We ran harmonic transition-state theory on optB88-vdW//rev-vdW-DF2 on the step ZrCl$_{4}$* + AlI$_{2}$* → AlClI$_{2}$* + ZrCl$_{3}$* on ZrAl$_{3}$(110) (D0_23 structure, Al-terminated) (remark: the same calculation in rev-vdW-DF2 missed its lab check on barriers; close to its periodic image, so may depend on the cell's size) and found that its 200 °C forward rate constant per site at unit coverages, log10(k/s⁻¹) is 1.7, its 300 °C forward rate constant per site at unit coverages, log10(k/s⁻¹) is 3.7, its 400 °C forward rate constant per site at unit coverages, log10(k/s⁻¹) is 5.2 and its lg(k$_{rev}$/s⁻¹) at 300 °C, site-normalised, unit coverages is 8.1. We ran harmonic transition-state theory on optB88-vdW//rev-vdW-DF2 on the reaction SiFN(CH3)2* → SiN(CH3)2* + F* on Si/Ti-terminated Ti5Si3(0001) (remark: the same calculation in rev-vdW-DF2 missed its lab check on barriers; the program warned about an electronic state; the barrier may be too low, as DFT didn't follow the whole path) and found that its log10 of the forward rate constant in s⁻¹ at 200 °C is 9.8, its log10 of the forward rate constant in s⁻¹ at 300 °C is 10.3, its log10 of the forward rate constant in s⁻¹ at 400 °C is 10.7 and its lg(k$_{rev}$/s⁻¹) at 300 °C, site-normalised, unit coverages is 4.1. We ran harmonic transition-state theory on rev-vdW-DF2 on H$_{2}$_ads → 2 H_ads on Rh(211) (preadsorbed acac, 2.2 nm⁻²) (1.78 nm² cell, acac: acetylacetonate) (remark: this method missed its lab check on clean surfaces' barriers; it may split as it lands) and found that its log10 of the forward rate constant in s⁻¹ at 200 °C is 13.0, its log10 of the forward rate constant in s⁻¹ at 300 °C is 13.1 and its log10 of the forward rate constant in s⁻¹ at 400 °C is 13.1. We ran harmonic transition-state theory on r²SCAN+rVV10//rev-vdW-DF2 on the surface dissociation step RuCl(CO)* + * → Ru(CO)* + Cl* on Al/Ru-terminated RuAl(110) (remark: the same calculation in rev-vdW-DF2 missed its lab check on barriers; the slab's lower magnetic state isn't used) and found that its log10 of the forward rate constant in s⁻¹ at 200 °C is 6.5, its log10 of the forward rate constant in s⁻¹ at 300 °C is 7.7, its log10 of the forward rate constant in s⁻¹ at 400 °C is 8.5 and its lg(k$_{rev}$/s⁻¹) at 300 °C, site-normalised, unit coverages is 11.7. When the reaction Ti(CH3CH(CH2)O)(CH3CH(CH3)O)3* → Ti(CH3CH(CH3)O)3* + CH3CH(CH2)O* on Si/Ti-terminated C54-TiSi2(131) (axes a < b < c) is calculated with harmonic transition-state theory on optB88-vdW//rev-vdW-DF2 (remark: the same calculation in rev-vdW-DF2 missed its lab check on barriers; the saddle has no imaginary mode on a rigid slab), the log10 of the forward rate constant in s⁻¹ at 200 °C is 11.8, the log10 of the forward rate constant in s⁻¹ at 300 °C is 12.0, the log10 of the forward rate constant in s⁻¹ at 400 °C is 12.1 and the lg(k$_{rev}$/s⁻¹) at 300 °C, site-normalised, unit coverages is -1.6. When the reaction NiCp2* → Ni(Cp)* + (Cp)* on Ni/Si-terminated NiSi(111) precovered with 5.2 CH3 per nm² (1.54 nm² cell) is calculated with harmonic transition-state theory on optB88-vdW//rev-vdW-DF2 (remark: the same calculation in rev-vdW-DF2 missed its lab check on clean surfaces' barriers; a lower path, on which other bonds change too, may exist; DFT didn't follow the whole path; the saddle is mainly another motion than the bond's breaking; may be too fast, as any rise to the separated fragments isn't counted), the log10 of the forward rate constant in s⁻¹ at 200 °C is -5.4, the log10 of the forward rate constant in s⁻¹ at 300 °C is -2.2, the log10 of the forward rate constant in s⁻¹ at 400 °C is 0.1 and the log10 of the unblocked reaction probability per gas-surface encounter at 300 °C (no blocking by the layer) is -17.0. We ran harmonic transition-state theory on r²SCAN+rVV10//rev-vdW-DF2 on the reaction CoI* → Co* + I* on the Co/Si-terminated CoSi$_{2}$(110) surface (remark: the same calculation in rev-vdW-DF2 missed its lab check on barriers) and found that its log10 of the forward rate constant in s⁻¹ at 200 °C is 8.3, its log10 of the forward rate constant in s⁻¹ at 300 °C is 8.9, its log10 of the forward rate constant in s⁻¹ at 400 °C is 9.4 and its lg(k$_{rev}$/s⁻¹) at 300 °C, site-normalised, unit coverages is 6.7. When the reaction CH3CH2C* → CH3CHC* + H* on Si-terminated HfSi(210) (axes b < c < a) is calculated with harmonic transition-state theory on r²SCAN+rVV10//rev-vdW-DF2 (remark: the same calculation in rev-vdW-DF2 missed its lab check on barriers), the log10 of the forward rate constant in s⁻¹ at 200 °C is 7.8, the log10 of the forward rate constant in s⁻¹ at 300 °C is 8.7, the log10 of the forward rate constant in s⁻¹ at 400 °C is 9.3 and the lg(k$_{rev}$/s⁻¹) at 300 °C, site-normalised, unit coverages is 9.2. When the reaction Pt(CH3)3(Cp)* + O* → Pt(CH2)(CH3)2(Cp)* + OH* on Pt(111) is calculated with harmonic transition-state theory on rev-vdW-DF2 (remark: this method missed its lab check on barriers), the 200 °C forward rate constant per site at unit coverages, log10(k/s⁻¹) is -0.5, the 300 °C forward rate constant per site at unit coverages, log10(k/s⁻¹) is 1.7 and the 400 °C forward rate constant per site at unit coverages, log10(k/s⁻¹) is 3.4. We ran harmonic transition-state theory on RPBE//rev-vdW-DF2 on the reaction Ni(iPr-amd)2* → Ni(iPr-amd)* + iPr-amd* on Al/Ni-terminated NiAl(110) precovered with 21.9 Ni per nm² (1.64 nm² cell, iPr-amd: N,N'-diisopropylacetamidinate) (remark: may include the slab's own magnetism; the barrier may be far too high, as the path may not begin at the reactant's lowest pose; the surface itself rearranges; the program warned about an electronic state; may be too fast, as any rise to the separated fragments isn't counted) and found that its log10 of the forward rate constant in s⁻¹ at 200 °C is 7.2, its log10 of the forward rate constant in s⁻¹ at 300 °C is 8.0 and its log10 of the forward rate constant in s⁻¹ at 400 °C is 8.7. We ran harmonic transition-state theory on r²SCAN+rVV10//rev-vdW-DF2 on the reaction Sc(Me-amd)3* + H* → Sc(Me-amd)2* + HMe-amd* on Sc/Si-terminated ScSi(010) (axes c < a < b) (HMe-amd: N,N'-dimethylacetamidine, Me-amd: N,N'-dimethylacetamidinate) (remark: the same calculation in rev-vdW-DF2 missed its lab check on barriers; the saddle is only one stage's, and another may be higher; DFT didn't follow the whole path) and found that its 200 °C forward rate constant per site at unit coverages, log10(k/s⁻¹) is -4.4, its 300 °C forward rate constant per site at unit coverages, log10(k/s⁻¹) is -1.4, its 400 °C forward rate constant per site at unit coverages, log10(k/s⁻¹) is 0.8 and its lg(k$_{rev}$/s⁻¹) at 300 °C, site-normalised, unit coverages is 4.9. When the reaction ScCp3* → Sc(cyclo[CCHCHCHCH])Cp2* + H* on Al/Sc-terminated Al3Sc(111) precovered with 15.3 Al per nm² (2.03 nm² cell) is calculated with harmonic transition-state theory on r²SCAN+rVV10//rev-vdW-DF2 (remark: the same calculation in rev-vdW-DF2 missed its lab check on clean surfaces' barriers; the surface itself rearranges; the barrier may be too high, as the path starts above the reactants' lowest state; a lower path, on which other bonds change too, may exist; the barrier may be too low, as DFT didn't follow the whole path; may be too fast, as any rise to the separated fragments isn't counted), the log10 of the forward rate constant in s⁻¹ at 200 °C is 3.6, the log10 of the forward rate constant in s⁻¹ at 300 °C is 5.1 and the log10 of the forward rate constant in s⁻¹ at 400 °C is 6.2. When the reaction Co(tmeda)Cl2* → Co(CH3N(CH3)CH2CHN(CH3)CH3)Cl2* + H* on Co(0001) (tmeda: tetramethylethylenediamine) is calculated with harmonic transition-state theory on optB88-vdW//rev-vdW-DF2 (remark: the same calculation in rev-vdW-DF2 missed its lab check on barriers; a bond is so stretched that an adsorbate may be little more than its pieces; the barrier may be far too high, as the path may not begin at the reactant's lowest pose; it probably has a faster way to split; further bonds break past the saddle), the log10 of the forward rate constant in s⁻¹ at 200 °C is -15.4, the log10 of the forward rate constant in s⁻¹ at 300 °C is -10.6 and the log10 of the forward rate constant in s⁻¹ at 400 °C is -7.3. When the reaction Al(dmap)(CH3)2* → Al(dmap)(CH3)* + CH3* on Al/Cu-terminated θ-CuAl2(101) (dmap: 1-dimethylamino-2-propoxide) is calculated with harmonic transition-state theory on rev-vdW-DF2 (remark: this method missed its lab check on barriers; the surface itself rearranges), the log10 of the forward rate constant in s⁻¹ at 200 °C is 5.7, the log10 of the forward rate constant in s⁻¹ at 300 °C is 6.7, the log10 of the forward rate constant in s⁻¹ at 400 °C is 7.4, the lg(k$_{rev}$/s⁻¹) at 300 °C, site-normalised, unit coverages is 3.5 and the log10 of the reactive sticking coefficient at 300 °C is 0.0. When the reaction NiCp(NO)* → Ni(Cp)* + NO* on Ni-terminated δ-Ni2Si(100) (axes b < a < c) precovered with 7.6 H per nm² (1.05 nm² cell) is calculated with harmonic transition-state theory on rev-vdW-DF2 (remark: this method missed its lab check on clean surfaces' barriers; the layer rearranges into a higher form than its reference, and a lower one may exist; may be too fast, as any rise to the separated fragments isn't counted), the log10 of the forward rate constant in s⁻¹ at 200 °C is 7.4, the log10 of the forward rate constant in s⁻¹ at 300 °C is 8.4, the log10 of the forward rate constant in s⁻¹ at 400 °C is 9.1 and the log10 of the unblocked reaction probability per gas-surface encounter at 300 °C (no blocking by the layer) is 0.0. We ran harmonic transition-state theory on optB88-vdW//rev-vdW-DF2 on CCCH$_{2}$CH$_{2}$CHO* → CCCH$_{2}$CH$_{2}$CO* + H* on Ir(100) (remark: the same calculation in rev-vdW-DF2 missed its lab check on barriers) and found that its log10 of the forward rate constant in s⁻¹ at 200 °C is 13.0, its log10 of the forward rate constant in s⁻¹ at 300 °C is 13.1, its log10 of the forward rate constant in s⁻¹ at 400 °C is 13.1 and its lg(k$_{rev}$/s⁻¹) at 300 °C, site-normalised, unit coverages is 5.9. We ran harmonic transition-state theory on r²SCAN+rVV10//rev-vdW-DF2 on *MoCl$_{4}$ → *MoCl$_{3}$ + *Cl on NH*-precovered Mo(321), 12.6 NH* nm⁻² (1.11 nm² cell) (remark: the same calculation in rev-vdW-DF2 missed its lab check on clean surfaces' barriers; it may split as it lands; may be too fast, as any rise to the separated fragments isn't counted) and found that its log10 of the forward rate constant in s⁻¹ at 200 °C is 0.4, its log10 of the forward rate constant in s⁻¹ at 300 °C is 2.5 and its log10 of the forward rate constant in s⁻¹ at 400 °C is 4.0. When the reaction MoCp2* + H* → Mo(Cp)* + CpH* on Si-terminated Mo3Si(110) is calculated with harmonic transition-state theory on rev-vdW-DF2 (remark: this method missed its lab check on barriers; an adsorbate's ring lies on the surface, and has nearly left its metal; the saddle is only one stage's, and another may be higher; DFT didn't follow the whole path), the 200 °C forward rate constant per site at unit coverages, log10(k/s⁻¹) is 5.9, the 300 °C forward rate constant per site at unit coverages, log10(k/s⁻¹) is 7.3 and the 400 °C forward rate constant per site at unit coverages, log10(k/s⁻¹) is 8.3. We ran harmonic transition-state theory on optB88-vdW//rev-vdW-DF2 on the reaction Ni(tmeda)Cl2* → Ni(CH3N(CH2)CH2CH2N(CH3)CH3)Cl2* + H* on Al-terminated Ni2Al3(10-11) (tmeda: tetramethylethylenediamine) (remark: the same calculation in rev-vdW-DF2 missed its lab check on barriers; it probably has a faster way to split) and found that its log10 of the forward rate constant in s⁻¹ at 200 °C is -0.3, its log10 of the forward rate constant in s⁻¹ at 300 °C is 2.0, its log10 of the forward rate constant in s⁻¹ at 400 °C is 3.6, its lg(k$_{rev}$/s⁻¹) at 300 °C, site-normalised, unit coverages is -2.0 and its log10 of the reactive sticking coefficient at 300 °C is 0.0. When the reaction CoH(PF3)4* → Co(PF3)4* + H* on Co/Si-terminated CoSi(100) precovered with 20.5 Co per nm² (1.56 nm² cell) is calculated with harmonic transition-state theory on optB88-vdW//rev-vdW-DF2 (remark: the same calculation in rev-vdW-DF2 missed its lab check on clean surfaces' barriers; it may split as it lands; may be too fast, as any rise to the separated fragments isn't counted), the log10 of the forward rate constant in s⁻¹ at 200 °C is 10.4, the log10 of the forward rate constant in s⁻¹ at 300 °C is 10.8 and the log10 of the forward rate constant in s⁻¹ at 400 °C is 11.1. When the reaction Al(N(CH3)2)2(acac)* → Al(N(CH3)2)2* + acac* on Al/Cu-terminated η2-CuAl(001) (axes b < c < a) (acac: acetylacetonate) is calculated with harmonic transition-state theory on optB88-vdW//rev-vdW-DF2 (remark: the same calculation in rev-vdW-DF2 missed its lab check on barriers; no saddle, and the path may rise further), the log10 of the forward rate constant in s⁻¹ at 200 °C is -1.3, the log10 of the forward rate constant in s⁻¹ at 300 °C is 1.3, the log10 of the forward rate constant in s⁻¹ at 400 °C is 3.2, the lg(k$_{rev}$/s⁻¹) at 300 °C, site-normalised, unit coverages is 2.6 and the log10 of the reactive sticking coefficient at 300 °C is 0.0. We ran harmonic transition-state theory on RPBE//rev-vdW-DF2 on SiCl$_{2}$CH$_{3}$* dissociating to CH$_{3}$* + SiCl$_{2}$* on Mo/Si-terminated tetragonal MoSi$_{2}$ (110) and found that its log10 of the forward rate constant in s⁻¹ at 200 °C is -0.6, its log10 of the forward rate constant in s⁻¹ at 300 °C is 1.7, its log10 of the forward rate constant in s⁻¹ at 400 °C is 3.4 and its lg(k$_{rev}$/s⁻¹) at 300 °C, site-normalised, unit coverages is 7.0. We ran harmonic transition-state theory on optB88-vdW//rev-vdW-DF2 on the reaction Ru(CH2CHCH2)2(cod)* → Ru(CH2CHCH2)(cod)* + CH2CHCH2* on Ru(0001) precovered with 7.5 CO per nm² (1.59 nm² cell, cod: 1,5-cyclooctadiene) (remark: the same calculation in rev-vdW-DF2 missed its lab check on clean surfaces' barriers; the barrier may be too high, as the path starts above the reactants' lowest state; the saddle has no imaginary mode on a rigid slab; a lower path may have been missed; the saddle is mainly another motion than the bond's breaking; may be too fast, as any rise to the separated fragments isn't counted) and found that its log10 of the forward rate constant in s⁻¹ at 200 °C is 5.6, its log10 of the forward rate constant in s⁻¹ at 300 °C is 6.9 and its log10 of the forward rate constant in s⁻¹ at 400 °C is 7.8. When the reaction SiH$_{4}$* → SiH$_{3}$* + H* on Si-terminated PtSi(011) (axes b < a < c) precovered with 15.8 Si per nm² (1.58 nm² cell) is calculated with harmonic transition-state theory on RPBE//rev-vdW-DF2 (remark: the search may have missed a lower arrangement of the layer; the reactant is unbound in this method, so this means little), the log10 of the forward rate constant in s⁻¹ at 200 °C is 5.4, the log10 of the forward rate constant in s⁻¹ at 300 °C is 6.4 and the log10 of the forward rate constant in s⁻¹ at 400 °C is 7.1.